With DFT (r2SCAN), we obtain for a neutral Co-on-Ag antisite in CoAgCu6 (P4/mmm) (32-atom cell, from the pure elements) a formation enthalpy of 0.22 eV.
With mBJ, we obtain for Ge2PbSSn2Te4 (P1) a strong-absorption onset (α = 10 μm⁻¹) of 1.257 eV, a R(589 nm) of 57.77 %, a refractive index n (λ = 589 nm) of 4.667, an optical constant k at λ = 589 nm of 3.476, a refractive index n (λ = 193 nm) of 1.247 and an optical constant k at λ = 193 nm of 1.714.
With WC, we obtain for a P-on-Bi substitution (PBi) (site 2 of 2) in barium bismuth oxide (R3) (on 1 of 8 sublattice sites) (remark: doubtful: it includes the strain energy of another functional's geometry) a substitution energy E_sub of -3.02 eV.
With DFT (PBEsol), we obtain for Cd substituting for In (site 2 of 2) in TlInBr3 (R3) (1 in 6) (remark: doubtful: the moment doesn't fit the electron count, so bands are partly filled on this k-mesh) a computed largest spacing between adjacent energy levels near the Fermi level of 0.337 eV and a computed occupied-unoccupied gap of 0.000 eV.
Calculations on a neutral Si vacancy (site 2 of 2) in SnGe3Si (Cm) (30-atom cell) with vdW-DF-cx yield a N(E) within ~0.4 eV of E_F of 0.229 states/eV per atom.
Calculations on a freestanding sheet of Ga2InSe2Te (Cm) (2-layer) with r2SCAN+D3(BJ) (remark: doubtful) yield a conduction band minimum below the vacuum level of 3.85 eV.
Calculations on CuLa4Zn (P4/mmm) with hybrid DFT (HSE06) yield a N(E) within ~0.2 eV of E_F of 0.757 states/eV per atom.
Calculations on Ga2AlB2P5 (Cm) with PET-OMat-S (machine-learned potential) yield a Voigt–Reuss–Hill shear modulus of 68.70 GPa, a Hill Young's modulus E_H of 168.1 GPa, a highest zone-center phonon frequency of the computed cell of 685.9 cm-1, an alloy formation enthalpy from the Cm parent compounds Ga2Al3P5 and Ga2B3P5 of 49.32 meV/atom, a ν (Hill average) of 0.223 and a calculated Vickers hardness (empirical relation) of 10.37 GPa.
With DFT (LDA), we obtain for a neutral Sc interstitial in Sc8FeCu2 (C2/m) (33-atom cell, from the pure elements) (remark: doubtful: it includes the strain energy of another functional's geometry) a formation enthalpy of 1.04 eV.
With r2SCAN+D3(BJ)-ATM+SOC, we obtain for a Zr-on-In substitution (ZrIn) in φ-AgIn2 (I4/mcm) (on 1 of 16 sublattice sites) (remark: doubtful: it includes the strain energy of another functional's geometry) a substitution energy E_sub of -0.04 eV.
With DFT (PBEsol), we obtain for a neutral Ge vacancy in LaNiGe (P4/nmm) (24-atom cell, from the pure elements) a formation enthalpy of 2.92 eV.
Calculations on an Au-on-Ag substitution (AuAg) (site 3 of 3) in AgAl (P3m1) (doped with 16.7% gold) with WC yield a N(E) within ~0.4 eV of E_F of 0.339 states/eV per atom.